{"compound": "Ba-site-substituted BaZrO3 in the perovskite structure (6 Ca per 8 f.u.)", "system": "single quasirandom supercell, lattice fixed at its zero-stress parameters, P42mc phase, a ≤ b ≤ c in pseudocubic notation, single-domain state at 0 K", "method": "r²SCAN+rVV10 with PBEsol's Born charges and ε∞", "remark": "not checked against measurements; the perovskite cell's tilts and polarity may come from its cation order; the cell is polar, so this may be a frozen ferroelectric's response", "large-signal permittivity along c over ±1 MV/cm": 56.3, "ΔPc at 1 MV/cm [μC cm⁻²]": 4.90, "energy storage density at 1 MV/cm along c [J/cm³]": 2.44}
{"compound": "Rh", "space_group": "No. 225", "system": "freestanding 3.08 nm (111) film, 14-atomic-layer film with current flowing along [1-21] at 300 K", "method": "PBEsol + non-self-consistent spin-orbit coupling on rescaled r²SCAN geometries", "remark": "not checked against measurements; functionals differ widely on its moments", "ballistic conductance normalised to width [G₀/nm]": 70.7, "ballistic conductance per unit area [×10¹⁵ S/m²]": 1.79, "specific ballistic conductance (G/A) divided by its bulk value": 0.788, "σ/σ_bulk (same constant τ)": 0.659}
{"compound": "wurtzite Al0.67Sc0.33N with B on 12.5% of the cation sites", "system": "stress-free, one quasi-random Al26Sc16B6N48 cell", "method": "r²SCAN+rVV10", "basal-plane static dielectric constant at fixed strain": 10.58, "low-frequency dielectric constant for E ∥ c, clamped cell": 16.50}
{"compound": "amorphous HfO2 with 6.7 OH/nm²", "system": "reaction O-H* + HfCl4 → O-HfCl3* + HCl at a full inhibitor layer of butanethiol (bound by BuSH + OH* → C4H9S* + H2O; 3.3 per nm²), less one molecule per cell,, surface cell area 1.19 nm²", "method": "r²SCAN+rVV10", "remark": "an unconfirmed saddle; one patch of a glass that a learned potential made", "TS bond length of the reacting H–Cl pair [angstrom]": 1.39, "TS bond length of the reacting Hf–O pair [angstrom]": 1.91, "TS bond length of the reacting O–H pair [angstrom]": 1.47, "TS bond length of the reacting Hf–Cl pair [angstrom]": 3.20}
{"compound": "SiBr2Cl* → SiBr2* + Cl* on C49 TiSi2(021) (Si-terminated, a < c < b setting)", "method": "RPBE//rev-vdW-DF2", "remark": "the saddle has no imaginary mode on a rigid slab; the barrier may be too low, as DFT didn't follow the whole path", "activation energy from the adsorbed reactant [eV]": 0.61}
{"compound": "a free-standing (001) film of 4 cation layers cut from polar orthorhombic (Pca21) ZrO2", "system": "polar axis c, with 2 H2O taken up on each face and 1 × (H⁺ taken off on the positive face and H⁺ added on the negative face) per 27 Å² cell", "method": "r²SCAN+rVV10", "remark": "not checked against measurements; sensitive to the arrangement of H; the k-mesh can miss a band edge", "electron affinity of the P+ face measured from the bulk EC [eV]": 1.71, "χ (bulk CBM, P⁻ surface) [eV]": 1.32}
{"compound": "substitutional Ta on the W site in freestanding 2H-WS2 monolayer", "method": "r²SCAN+rVV10", "remark": "depends on the cell's size; such values missed their lab check", "(+/0) CTL above the VBM [eV]": -0.28, "donor ionization energy (+/0) [eV]": 2.25, "ε(+1/0) − E_vac [eV]": -6.23}
{"compound": "the reaction Ru(EtCp)(dmpd)* → Ru(CH3C(CH)CHC(CH2)CH3)(EtCp)* + H* on Ru(0001) precovered with 3.8 NH per nm²", "system": "1.59 nm² cell, dmpd: 2,4-dimethylpentadienyl", "method": "harmonic transition-state theory on optB88-vdW//rev-vdW-DF2", "remark": "the same calculation in rev-vdW-DF2 missed its lab check on clean surfaces' barriers; any barrier to entering the layer is left out; may be too fast, as any rise to the separated fragments isn't counted", "log10(sr) at 300 °C, with sr the reactive sticking coefficient without blocking by the layer": -2.5}